We ran r2SCAN meta-GGA on SnIr<sub>5</sub>Gd<sub>2</sub>B<sub>2</sub> in P4/mbm and found that its modulus of elasticity in shear is 92 GPa and its Young's modulus (Y) is 242 GPa. When Cd<sub>4</sub>Ag<sub>2</sub>PtRh in P4/mmm is calculated with r2SCAN+rVV10, the modulus of elasticity in shear is 39.5 GPa and the Young's modulus (Y) is 107 GPa. We ran r2SCAN meta-GGA on Be<sub>2</sub>AcYbSi<sub>2</sub> in P6<sub>3</sub>/mmc and found that its modulus of elasticity in shear is 65.2 GPa and its Young's modulus (Y) is 151 GPa. We ran r2SCAN+U on harmunite (Fe<sub>2</sub>CaO<sub>4</sub>) and found that its modulus of elasticity in shear is 96.3 GPa and its Young's modulus (Y) is 245 GPa. We ran r2SCAN meta-GGA on Sr3Pd5Zn4 in C2/m and found that its modulus of elasticity in shear is 30 GPa and its Young's modulus (Y) is 80 GPa. We ran DFT (PBE) on LaCoGe in P4/nmm (no spin) and found that its modulus of elasticity in shear is 30 GPa and its Young's modulus (Y) is 76 GPa. We ran r2SCAN meta-GGA on ThU2Se3S3 in P-62m and found that its modulus of elasticity in shear is 43 GPa and its Young's modulus (Y) is 113 GPa. When AuY in Cmcm is calculated with DFT (PBE), the modulus of elasticity in shear is 17.6 GPa and the Young's modulus (Y) is 49 GPa.